First-principles data

When the gas-phase dissociative electron attachment e⁻ + Rh(MeCp)(C2H4)2 → Rh(MeCp)(C2H4)⁻ + C2H4 is calculated with r2SCAN-D4//ωB97X-D3(BJ) (remark: not checked against measurements), the reaction threshold energy from thermochemistry at 0 K is 0.82 eV.
When amorphous In_5Mg_1O_x is calculated with r2SCAN (remark: a learned potential made the glass; not checked against measurements), the ⟨q_Bader⟩ of In is 1.92 e, the ⟨q_Bader⟩ of Mg is 1.75 e and the ⟨q_Bader⟩ of O is -1.33 e.
We ran rev-vdW-DF2 on the reaction AlHI2* → AlHI* + I* on Al-terminated Al3Ta(110) (remark: this method missed its lab check) and found that its activation energy from the adsorbed reactant is 0.51 eV and its Ea,app (from the gas-phase reactant) is -2.03 eV.
When an O atom (bonded to 1 Ga and 2 Zn; 3.09 Å from the defect) at interstitial H (charge -1; as H on metal; nearest metals Zn at 1.6 Å, Zn at 1.6 Å, Zn at 2.6 Å, Zn at 2.8 Å and Zn at 3.5 Å) in amorphous gallium-zinc oxide (1:2 Ga:Zn) is calculated with r2SCAN (remark: not checked against measurements; a learned potential made the glass; usually not the lowest form at this charge; includes a lasting rearrangement of the glass; without the cell's charged background, about 0.2 eV higher per unit of positive charge; with the core hole its sign may differ), the initial-state oxygen 1s core-electron binding energy minus its mean value in the film without defects is -0.02 eV and the O 1s BE shift (initial state only, same atom, defective minus pristine) is 0.48 eV.
We ran RPBE on rescaled rev-vdW-DF2 geometries on substitutional Hf at a site 4.0 Å below the Rh(110) surface (remark: the same calculation in rev-vdW-DF2 missed its lab check on pure metals) and found that its Hf-for-Rh substitution energy vs. solid hafnium and rhodium is -2.59 eV and its energy of the impurity at this site relative to the same kind of site 5.2 Å deep (negative means more stable here) is -0.14 eV.
We ran PBE0-D3(BJ)/SMD//B3LYP-D4 on aqueous Si-O scission with NH3 as the etching species (SiF3-OSi(OH)3 cluster for SiO2) (extra explicit waters: 3, etchant: 1 M, mechanism: associative) (remark: this method missed its lab check) and found that its ΔG(INT4) vs. separated reactants (adduct, 25 °C) is 10.5 kJ mol⁻¹, its ΔG(TS5, Si-O breaking) at 25 °C relative to separated reactants is 21.6 kJ mol⁻¹ and its relative free energy of the product complex (PC) at 25 °C, with the sum of the isolated reactants set to zero is -1.0 kJ mol⁻¹.
When the transition state of the gas-phase protolysis SiH3N(CH3)2 + CH3OH → SiH2(N(CH3)2)(OCH3) + H2 (on the singlet potential energy surface) is calculated with ωB97X-D3(BJ), the forming H–H bond length is 1.14 Å and the Mayer bond index of the incipient H–H bond is 0.37.
We ran transition-state theory on rev-vdW-DF2//r2SCAN+rVV10 on MoCl5 adsorbed on a full inhibitor layer of trimethoxy(propyl)silane (bound by Si(nPr)(OMe)3 → SiC6H15O3* + ½ H2; 1.8 per nm²) on bare Pt(111) (1.67 nm² cell) (remark: not checked against measurements; it binds more strongly between the inhibitors; the adsorbed precursor is ionized, so this holds only at about one per cell; with estimated vibrations) and found that its activation energy of non-dissociative desorption at 400 °C (Arrhenius) is 0.97 eV, its 250 °C rate constant for desorption as the intact molecule, as log10(k/s⁻¹) is 7.4, its 400 °C rate constant for desorption as the intact molecule, as log10(k/s⁻¹) is 9.6 and its 550 °C rate constant for desorption as the intact molecule, as log10(k/s⁻¹) is 10.9.